crystal & symmetry & case & theory & remark & result \\
\hline
gas-phase dissociation TiCl3(NHMe)⁺ → TiCl2(NHMe)⁺ + Cl & - & - & ωB97M-V//ωB97X-D3(BJ) & not checked against measurements; the ion is at best metastable & dissociation energy at 0 K 2.68 eV \\
amorphous InGaZnO4 of low density (4.75 g/cm³) & - & O vacancy (charge +1; the missing O was bonded to 1 In and 1 Ga; nearest metals Ga at 1.9 Å, In at 1.9 Å, In at 3.2 Å, Zn at 3.5 Å and Zn at 3.9 Å) & HSE06 & not checked against measurements; a learned potential made the glass & energy relative to the mean of the two neighbouring charge states (positive if this form is never stable) 0.44 eV \\
wurtzite AlN alloyed with Be and Si at 4.17% and 4.17% of the cation sites, respectively & - & stress-free, one quasi-random Al44Be2Si2N48 cell & r2SCAN & the same calculation in r2SCAN+rVV10 missed its lab check & electromechanical coupling kt² 5.9 % \\
Ru & P6$_{3}$/mmc & Ni_Ru at the (0001) I2 stacking fault & PBEsol on r2SCAN geometries & not checked against measurements & segregation energy (on the site nearest the fault plane, negative if bound) -0.207 eV \\
gaseous IrO2F & - & name: fluorodioxoiridium & ωB97M-V//ωB97X-D3(BJ) & not checked against measurements; the double hybrid and the other functionals disagree & vertical ionization energy 11.14 eV \\
removal of one chlorine atom from an isolated TiCl$_{2}$(NH$_{3}$) molecule to leave TiCl(NH$_{3}$) & - & - & PBE0-D3(BJ)//ωB97X-D3(BJ) & not checked against measurements; a ground state's spin is unsure & bond dissociation energy at 0 K 5.11 eV \\
the gas-phase dissociative ionization e⁻ + Ti(MeCp)Br3 → TiBr3⁺ + MeCp + 2 e⁻ & - & - & PBE0-D3(BJ)//ωB97X-D3(BJ) & not checked against measurements & thermochemical threshold energy at 0 K 11.85 eV \\
aqueous conversion of [Ca(HO2)(OH)(H2O)5] (distorted pentagonal bipyramidal, singlet, ligand bound by 1 OH, protonated at coordinated O) to [Ca(HO2)(OH)(H2O)6] (square antiprismatic, singlet, ligand bound by 1 O, protonated at O) & - & balanced by liquid water; ligand, in any protonation state: peroxide & PBE0-D3(BJ)/SMD//B3LYP-D4 with no outer waters & not checked against measurements & standard Gibbs energy change at 25 °C 15.9 kJ/mol \\